Calculated properties

According to r²SCAN+rVV10, SiH3(NMe2) adsorbed on bare Al(111) (undissociated, 0.91 molecules/nm²) has a shortest N(adsorbate)-Al(surface) bond length of 2.21 Å, a maximum adsorption-induced Si–N bond length change of 0.081 Å and a maximum adsorption-induced C–N bond length change of 0.037 Å.
According to r²SCAN+rVV10, N$_{2}$H$_{4}$ on amorphous Al$_{2}$O$_{3}$ with 7.2 OH/nm² (undissociated, 0.90 molecules/nm²) (remark: one small patch, and a learned potential made the glass; the surface is metastable, as it has a lower form) has a shortest N(adsorbate)-Al(surface) bond length of 2.07 Å, a shortest H···O hydrogen-bond distance (adsorbate N-H donor) of 2.05 Å, a largest adsorption-induced change in N-N bond length of 0.010 Å and a maximum adsorption-induced N–H bond length change of 0.007 Å.
At the rev-vdW-DF2 level, NH* on Al/Ni-terminated NiAl(110) precovered with 10.7 O*/nm² (in-plane cell area 0.94 nm²) (remark: the surface itself rearranges; the layer rearranges into a higher form than its reference, and a lower one may exist) shows a shortest adsorbate-to-substrate N–Al bond distance of 1.80 Å, a shortest adsorbate-to-substrate N–Ni bond distance of 1.98 Å and a r(N–H) within the adsorbate of 1.03 Å.
According to rev-vdW-DF2, N(CH3)2 adsorbed on Al-terminated γ-TiAl(110) has a shortest adsorbate-to-substrate N–Al bond distance of 2.02 Å, a r(C–H) within the adsorbate of 1.10 Å and a r(C–N) within the adsorbate of 1.48 Å.